First-principles data

A neutral vacant Se site (VSe) (next to 1 Ga and 3 Rh) in a sheet of GaRhSe3 (20-atom cell, from the pure elements) was studied in SCAN (remark: doubtful: it includes the strain energy of another functional's geometry), where its E_f equals 2.6 eV.